Computed values

r2SCAN gives PdCu₅Zn₄ (C2/m, monoclinic) an atomic volume of 12.6 Å³ per atom.
r2SCAN predicts that Mg₄Pd₃As (R-3m, rhombohedral) has an E_form of -0.61 eV per atom.
r2SCAN predicts that V₂MoCr (F-43m, cubic) has a Bader volume averaged over V sites of 11.2 Å3, a Bader volume averaged over Mo sites of 17.7 Å3 and a Bader volume averaged over Cr sites of 12.9 Å3.
r2SCAN gives ZrPt₆Cd (P4/mmm, tetragonal) an imaginary dielectric function ε_2 (interband only) at 0.5 eV of 25, an imaginary dielectric function ε_2 (interband only) at 0.75 eV of 34, an imaginary dielectric function ε_2 (interband only) at 1 eV of 35, an imaginary dielectric function ε_2 (interband only) at 1.25 eV of 34, an imaginary dielectric function ε_2 (interband only) at 1.5 eV of 28 and an imaginary dielectric function ε_2 (interband only) at 2 eV of 36.